First-principles data

Formula & Symmetry & System & Method & Remark & Result \\
\hline
ZrN & Fm-3m & In migration by the vacancy mechanism, on N's site, paired with a vacancy of N & r2SCAN & - & Bader charge on In in the most stable configuration -1.44 e; In magnetic moment in the lowest-energy configuration 0 μ_B; ground-state relaxation volume 22.2 Å³; shortest In-Zr distance in the lowest-energy state 2.52 Å; shortest In-N distance in the lowest-energy state 3.25 Å \\
cubic nickel disilicide & #225 & vacancy-mediated In diffusion, substitutional on the Si site, paired with V_Si & r2SCAN & - & Bader charge on In in the most stable configuration 0.62 e; In magnetic moment in the lowest-energy configuration 0 μ_B; ground-state relaxation volume -0.7 Å³; shortest In-Ni distance in the lowest-energy state 2.43 Å; shortest In-Si distance in the lowest-energy state 2.75 Å \\
one In adatom on free-standing graphene with an isolated C vacancy at a biaxial tensile strain of 4% & - & in its adsorbed configuration & r2SCAN+rVV10 & - & electrons lost by In according to Bader charge analysis 0.64 e; atomic moment of indium by Hirshfeld analysis 0.27 μ_B; net spin magnetization 3 μ_B; shortest In-C distance 2.45 Å \\
In atom dissolved interstitially in amorphous Y2O3 & - & charge state q = +3, lowest-energy site per supercell, averaged over supercells & r2SCAN & a learned potential made the glass & electrons lost by In according to Bader charge analysis 1.87 e; net spin magnetization 0.0 μ_B \\